Within GGA-PBEsol, the (1 0 0) orthorhombic dicobalt nitride surface (Pnnm) (8.4 Å thick layer) (remark: doubtful: the average over energy may be far from the value at the Fermi level itself, and can even change the other way) is found to have an electronic density of states near the Fermi level (within about 0.2 eV) of 1.081 states/eV per atom. Within PET-OMat-S (machine-learned potential), orthorhombic AgRh3Ni5 (Fmm2) is found to have a Voigt–Reuss–Hill shear modulus of 73.65 GPa, a polycrystalline Young's modulus (Hill) of 194.1 GPa, a highest zone-center phonon frequency of the computed cell of 246.8 cm^-1, a Poisson's ratio (Hill) of 0.318, a polycrystalline longitudinal sound velocity of 5.192 km s⁻¹ and a transverse sound velocity v_t of the polycrystalline aggregate of 2.682 km s⁻¹. Within GGA-PBEsol, the (10-10) trigonal Cu4Al surface (P-3m1) (9.1 Å thick layer) is found to have a vacuum work function of 4.47 eV. Substitutional Sb on the Ge site in tetragonal Ta2V2GeSi (P4mm) (1/4 substitution) was studied in HISS, where its electronic density of states near the Fermi level (within about 0.4 eV) equals 0.403 states/eV per atom.